Simulation summary

DFT-r2SCAN run on F (interstitial) at a grain boundary in RuAl (CsCl prototype, symmetric tilt, Σ5 (210)[001]), 0.84 solutes per nm² of boundary (remark: not checked against measurements) finished: segregation energy relative to the equivalent site in bulk RuAl (negative if bound), most stable site = -1.75 eV